Simulation summary

formula	case	method	remark	result
the gas-phase reaction Hf(MeCp)2(CH3)2 + cyclo[CH2SiH2CH2SiH2] → Hf(CH2SiH2CH2SiH2(cyclo[CHCHCHCHC(CH3)]))(MeCp)(CH3)2	second reactant: a molecular model of a carbosilane ring of two Si; surface modeled: a low-k organosilicate	r2SCAN-D4//ωB97X-D3(BJ)	not checked against measurements; another of the model's groups binds in the highest saddle, which may lie too low; part of the path wasn't followed, so the barrier may be higher	ΔH‡(298 K) relative to separated reactants on the singlet surface 204.4 kJ mol⁻¹
gas-phase reaction Co(acac)2 + SiH2Cl2 → Co(acac)Cl + SiH2ClOC(CH3)(CHC(CH3)(O))	acac: acetylacetonate	PBE0-D3(BJ)//ωB97X-D3(BJ)	not checked against measurements; the saddle lies below the separated products	ΔH‡(298 K) from separated reactants on the quartet surface 25.0 kJ mol⁻¹